Calculated properties

InZr2NS2 in R-3m / r2SCAN+rVV10 / energy width of the hyperbolic regime: 0.52 eV / C* (CIE L*C*h): 15 / L* value: 79 / CIELAB a*: 0.00 / b* value: 15 / minimum principal-axis plasma energy ħω_p,min: 2.09 eV
Ba3InN in C2/m / r2SCAN / formation energy: -0.60 eV per atom